DFT-r2SCAN run on Rb2Zn2O3 [Pbam] finished: formation energy = -1.42 eV per atom
DFT-r2SCAN run on Au₃InBi₂ [P3m1, #156] finished: volume = 25.1 Å³ per atom
r²SCAN+U run on Li3CoF6 [Pna21] finished: formation energy = -2.78 eV per atom
DFT-HSE06 run on Na₂PbSe₂ [P3̄m1, #164] finished: computed band gap = 2.04 eV
DFT-HSE06 run on Cs₂KLuF₆ [Fm3̄m, #225] finished: computed band gap = 8.50 eV
DFT-r2SCAN run on LiCaGe [Pnma, #62] finished: volume = 21.5 Å³ per atom
DFT-r2SCAN run on ordered Ba₀.₅Sr₀.₅GeO₃ [C2/c, #15] finished: density = 4.89 g/cm³, energy above competing phases = 46 meV/atom, cohesive energy = 5.34 eV/atom
DFT-r2SCAN run on CuZn₂GaS₄ [I4̄, #82] finished: density = 4.27 g/cm³, energy above competing phases = 5 meV/atom
r²SCAN+rVV10 run on NaCaLaN₂ [P3m1, #156] finished: hydrostatic piezoelectric coefficient = 9.7 pC/N, least principal strain coefficient in a field along the polar axis = -2.0 pC/N, largest piezoelectric shear coefficient = 106.2 pC/N, largest coupling of a shear thickness vibration = 34.5 %
r²SCAN+rVV10 run on cadmium silicon arsenide [Pna2₁, #33] finished: computed band gap = 1.28 eV; vs expt.: CdSiAs2 (chalcopyrite, I-42d): band gap 1.55 eV (298 K, direct)
DFT-r2SCAN run on La₃As₂Te [P3̄m1, #164] finished: phonon-limited resistivity at 300 K = 25.9 μΩ cm
DFT-r2SCAN run on Rb₂AgBi [Cmcm, #63] finished: volume = 39.8 Å³ per atom